Calculated properties

rutile tin(IV) oxide (P4_2/mnm, tetragonal), -3% [110] uniaxial strain | mBEEF | theoretical bandgap energy: 1.9 eV; vs observed: unstrained SnO2 (P42/mnm): band gap 3.5 eV (approximate)
TiV3C2 (P3m1, trigonal), same cell size and shape as TiTa3C2 | PBEsol+SOC | N(E) within ~0.2 eV of EF: 1.051 states/eV per atom | largest single-site spin moment (m_max): 0.423 μ_B | maximum absolute site-resolved orbital moment m_orb: 0.008 μ_B